DFT results

| Crystal | Space group | Theory | Unscreened Drude plasma frequency ħω_p [eV] | Unscreened plasma energy (minimum over polarisation directions) [eV] | Energy of the lowest plasmon mode [eV] | Plasmonic quality factor −ε1/ε2 at 633 nm | Solar-weighted absorptance of an optically thick sample [%] | Visible light transmittance of a 10 nm film [%] |
|---|---|---|---|---|---|---|---|---|
| Ho2Zn17 | R-3m | r2SCAN | 4.48 | 4.40 | 12.69 | 0.02 | 35 | 14 |